Calculated properties

adsorbed O atom on O-precovered Ru(10-15), precoverage 5.9 × 10¹⁴ cm⁻², periodic surface cell of 1.69 square nanometres / optB88-vdW//rev-vdW-DF2 (remark: the same calculation in rev-vdW-DF2 missed its lab check on clean surfaces; the search may have missed a lower arrangement of the layer; the clean surface's cell may differ in width) / change in adsorption energy from the clean surface (positive if weaker) 0.77 eV